Calculated properties

formula  symmetry  case  method  remark  result  measured
tetragonal TlGaSe2  I4/mcm  -  r2SCAN, of the electrons alone, at long wavelengths  -  birefringence 0.172; refractive index 2.917  TlGaSe2 (C2/c): refractive index = 2.9 (single crystal, at 633 nm, light polarisation listed as parallel, [001] acoustic wave)
hexagonal Mg3Ir  P6_3/mmc  -  r2SCAN meta-GGA  -  energy of formation -0.33 eV per atom  -
InS  I4/mmm  -  r2SCAN+rVV10  -  density 5.54 g/cm³; energy above competing phases 23 meV/atom; cohesive energy 3.54 eV/atom  InS (orthorhombic, Pnnm): density = 5.2 g/cm³ (298 K)
orthorhombic V2Re2OsSi  Cmmm  -  r2SCAN meta-GGA  -  net moment 0.00 μB per atom  -
cubic LiPdH3  Pm-3m  -  r2SCAN meta-GGA  -  volume 8.4 Å³ per atom  -
orthorhombic ordered Sr0.5Ca0.5Ga3  Imm2  -  r2SCAN+rVV10  -  net moment 0.00 μB per atom  -
trigonal AgLuS2  P3m1  -  r2SCAN+rVV10  -  net moment 0.00 μB per atom  -
rhombohedral KAcO2  R-3m  -  a calculation of effective masses (r2SCAN on HSE06's structure, without spin-orbit coupling)  -  mean hole mass in r2SCAN 2.00 mₑ; density-of-states mass of the electrons 0.40 mₑ; electron mass in the lightest direction 0.39 mₑ; electron mass in the heaviest direction 0.44 mₑ; electrons' distance to the next band at their edge 2.90 eV; density-of-states mass of the holes 5.60 mₑ  -
defect chalcopyrite CdGa2Se4  -  -  r2SCAN+rVV10 with independent particles and r2SCAN+rVV10's gap  -  electronic permittivity by independent particles 7.10; spread of the onset of absorption between polarisations 0.11 eV  electronic permittivity = 6.2 (along c)
tetragonal K2MgH4  I4/mmm  gap: HSE06, wavelength: 589, thickness: 500  r2SCAN+rVV10 with independent particles and HSE06's gap, where absorption reaches 1 per μm  by direct transitions alone, 0.41 eV above the indirect gap  photon energy at which absorption reaches 1 per μm 4.96 eV  -
hexagonal AcAgO2  P6_3/mmc  -  r2SCAN meta-GGA  -  density 7.18 g/cm³; energy above competing phases 47 meV/atom; cohesive energy 5.34 eV/atom  -
rhombohedral Y2CBr2  R-3m  -  rev-vdW-DF2  -  net moment 0.00 μB per atom  -